Compound	Space group	System	Functional	Remark	Result
Co2Si	Pnma	-	GGA-PBEsol	-	N(E) within ~0.4 eV of E$_F$ 0.991 states/eV per atom; spin polarization near E$_F$ -4.07 %; largest atomic spin magnetic moment 0.302 μB
Ge$_4$Si$_3$C$_3$	Cm, no. 8	$\mathrm{As_{Ge}}$ center (site 3 of 4), on 1 of 12 sublattice sites	GFN1-xTB (tight binding)	-	N(E) within ~0.4 eV of E$_F$ 0.241 states/eV per atom
TaSiC$_2$	P6$_3$mc, no. 186	$\mathrm{Si_{C}}^{0}$ center (3-fold site), supercell of 32 atoms	GGA-PBE	-	N(E) within ~0.4 eV of E$_F$ 0.355 states/eV per atom
W2GeSi3	Fdd2	-	revTPSS	-	N(E) within ~0.4 eV of E$_F$ 0.151 states/eV per atom
AlB2-type vanadium diboride	P6/mmm, no. 191	-	PBE+rVV10L	-	N(E) within ~0.4 eV of E$_F$ 0.411 states/eV per atom
NbSiC$_2$	P3m1, no. 156	$\mathrm{N_{C}}$ center (site 1 of 6), on 1 of 18 sublattice sites	GGA-PBE	doubtful: the average over energy may be far from the value at the Fermi level itself, and can even change the other way	N(E) within ~0.4 eV of E$_F$ 0.327 states/eV per atom
IrZr$_2$	I4/mcm, no. 140	$\mathrm{Cu_{Ir}}$ center, on 1 of 8 sublattice sites	r²SCAN	-	N(E) within ~0.4 eV of E$_F$ 1.052 states/eV per atom
Zr$_4$CN$_3$	C2/m, no. 12	-	r²SCAN+D3(BJ)	doubtful: the average over energy may be far from the value at the Fermi level itself, and can even change the other way	N(E) within ~0.4 eV of E$_F$ 0.256 states/eV per atom
Al$_5$GaN$_3$As$_3$	P3m1, no. 156	$\mathrm{Hg_{Al}}$ center (site 5 of 5), 20% Hg doping	r²SCAN	-	N(E) within ~0.4 eV of E$_F$ 0.161 states/eV per atom
TiTa2NbAl12	Pmmm	neutral Ta-on-Al antisite (site 2 of 6), 32-atom cell	GGA-PBEsol	-	N(E) within ~0.4 eV of E$_F$ 0.305 states/eV per atom
Ti$_2$HfN$_3$	P-3m1, no. 164	-	TPSS	-	N(E) within ~0.4 eV of E$_F$ 0.368 states/eV per atom
MoTaCN	P-6m2, no. 187	$\mathrm{Mo_{Ta}}^{0}$ center (next to 6 N), supercell of 32 atoms	GGA-PBEsol	-	N(E) within ~0.4 eV of E$_F$ 0.408 states/eV per atom
Cd3HgTe4	Pm-3m	-	GGA-PBEsol	doubtful	N(E) within ~0.4 eV of E$_F$ 0.389 states/eV per atom
ZrSSe	P6$_3$mc, no. 186	$\mathrm{Sb_{S}}$ center, on 1 of 8 sublattice sites	GFN1-xTB (tight binding)	doubtful: it relaxed to a cell whose proportions differ from the given one's by over 8%	N(E) within ~0.4 eV of E$_F$ 0.608 states/eV per atom
Mo$_2$CrW$_3$N$_6$	R3, no. 146	-	r²SCAN	-	N(E) within ~0.4 eV of E$_F$ 0.525 states/eV per atom
SnGe	P3m1	Ti substituting for Sn (site 2 of 3), 1 in 12	GGA-PBE	-	N(E) within ~0.4 eV of E$_F$ 0.259 states/eV per atom